Simulation summary

Formula, Case, Method, Remark, Result
the reaction CH3C(CH)CHC(CH2)CH3* → CH3C(C)CHC(CH2)CH3* + H* on Ru(0001), -, RPBE//rev-vdW-DF2, not checked against measurements, ΔE of reaction with adsorbates at infinite separation -0.41 eV
the aqueous cleavage of the Hf-O bond of HfF3-OSi(OH)3 (a cluster model of a silicate of Hf) by water, "3 further explicit waters, in pure water, hydrolysis", r2SCAN-D4/SMD//B3LYP-D4, "this method missed its lab check; the change with temperature is unreliable; rough, as its top isn't a saddle; the metal has fewer neighbors than in many solids, so may react far more easily than its film; the metal may hold too few waters; ωB97M-V's barriers on metals are below measured ones; forms with a further bridge, which can be much lower, were left out", log10 of the Eyring rate constant per bond (s⁻¹) in pure water at 80 °C 3.5; log10 of the Eyring rate constant per bond (s⁻¹) in pure water at 160 °C 5.3
an isolated pair of neutral O and Sb atoms, "lowest electronic state found, spin-unrestricted", scalar-relativistic r2SCAN, -, net number of unpaired electrons at 0.2 Å 1; net number of unpaired electrons at 0.25 Å 1; net number of unpaired electrons at 0.3 Å 1; net number of unpaired electrons at 0.35 Å 1; net number of unpaired electrons at 0.4 Å 3; net number of unpaired electrons at 0.45 Å 3
isolated Kr⁰–Os⁰ atom pair, "lowest electronic state found, relative to the separate atoms", scalar-relativistic r2SCAN, not checked against measurements, two-body interaction energy at 0.8 Å separation 576.7 eV; two-body interaction energy at 0.9 Å separation 358.0 eV; two-body interaction energy at 1 Å separation 225.6 eV